Calculated properties

Compound	Symmetry	Theory	Result	observed
macedonite (lead titanate)	-	PBEsol	unit-cell parameter a 3.860 Å; lattice constant c 4.264 Å	a = 3.903, c = 4.144 Å (tetragonal perovskite, 298 K)
ordered Mg0.8Zn0.2O	Immm	LDA	unit-cell parameter a 2.955 Å; cell parameter along the b axis 4.173 Å; lattice constant c 14.75 Å; ρ 4.428 g/cm³; mean nearest-neighbour distance 2.079 Å; minimum interatomic distance 2.069 Å	-